DFT results

Compound	Symmetry	Functional	Shear modulus [GPa]	Tensile modulus [GPa]
S1 Sb4 Te2	No. 166	r2SCAN	14	33
Mg1 Mn1 Te2	No. 164	r²SCAN+rVV10	25	65
alpha-gadolinium molybdate	-	r²SCAN+U+rVV10	33	87
Ti1 V1	No. 11	r2SCAN	40	107
Br1 Cl1 Li2	No. 166	r2SCAN	20	50
Dy2 In1 Te1	No. 63	r2SCAN	37	93
Co2MnAl	Fm-3m	r2SCAN	118	296
Fe2Ni	Cmcm	r2SCAN	67	179
Al10 Ce1 Fe2	No. 63	r2SCAN	80	188
ScInS3	Cmc21	r2SCAN	16	40
Al1 Mo1 O3	No. 11	r²SCAN+U+rVV10	62	159
Na3Mg4Sn4	Immm	r²SCAN+rVV10	15	40
Al6 O12 S1 Sr4	No. 217	r2SCAN	33	87
Ga1 Pd2 Sm1	No. 62	r2SCAN	35	96
2H-AuAlO₂	-	r²SCAN+U+rVV10	78	206
B1 Rb1 S2	No. 167	r²SCAN+rVV10	5	14